{"formula": "clean Si(111)-2×2 with adatoms", "case": "neutral In atom on Si's site, 1.54 nm² cell", "xc": "RPBE//r2SCAN+rVV10", "remark": "r2SCAN+rVV10 missed its lab check; the reference has a trapped carrier, so it depends on that one's depth", "segregation energy from the sixth atomic layer to an adatom's place (negative if favourable) [eV]": -2.06, "segregation energy from the sixth atomic layer to the top atomic layer (a site that bears an adatom) (negative if favourable) [eV]": -1.22, "segregation energy from the sixth atomic layer to the top atomic layer (a threefold site) (negative if favourable) [eV]": -0.89, "E_seg (layer 6 → layer 2), negative if favorable [eV]": -0.67, "segregation energy from the sixth atomic layer to the third atomic layer, negative if favourable [eV]": -0.49}
{"formula": "zircon (ZrSiO4)", "case": "interstitial fluorine (F_i) diffusion, path: the lowest for long-range travel along one line, charge -1", "xc": "DFT (r2SCAN)", "remark": "not checked against measurements", "migration energy [eV]": 0.13}